Computed values

Crystal, Space group, Case, experiment, Functional, Remark, Result
CoPdRu, No. 156, -, -, TM, -, net magnetization 0.68 μB/atom
VHf3C3N, No. 160, -, -, GGA-PBEsol, -, heat of formation -1.09 eV/atom
Ni2GeSi, P21/m, +2% biaxial strain in the (001) plane, -, GGA-PBEsol, -, electronic density of states near the Fermi level (within about 0.2 eV) 0.264 states/eV per atom; elastic strain energy 8.278 meV/atom; avg. in-plane stress (+ = tension) 5.015 GPa
NiCoSc2O6, No. 14, -, -, GGA-PBEsol, -, net magnetization 0.10 μB/atom
C2F6O, No. 11, -, -, HSE06+D3(BJ), -, calculated Eg 6.21 eV
BiCa2I, No. 166, -, -, r²SCAN, -, heat of formation -1.42 eV/atom
ZnRu3Ta8, No. 123, under 4 GPa pressure, -, GGA-PBEsol, -, electronic density of states near the Fermi level (within about 0.4 eV) 0.718 states/eV per atom
ScTiGeN, P-3m1, -, -, GGA-PBEsol, -, heat of formation -1.37 eV/atom
WTe2, No. 187, -, "WTe2 (Pmn21): formation enthalpy -38 kJ/mol, or -0.131 eV/atom (single crystal, 298.15 K, fluorine combustion calorimetry)", r2SCAN+rVV10, -, heat of formation -0.07 eV/atom
TaMoRu3Co3, P-4m2, -, -, SevenNet-0 (machine-learned potential), -, shear modulus (VRH average) 32.89 GPa; E_VRH 93.90 GPa; C11 250.5 GPa; C12 219.6 GPa; C13 193.0 GPa; C33 243.8 GPa
Zn8SeTe7, No. 25, -, -, r²SCAN, doubtful, k at 589 nm 0.131; k at 193 nm 2.224
Cr2Ti3C2N3, No. 107, in the unit cell of Zr3Cr2C2N3, -, HSE06, -, calculated Eg 0.00 eV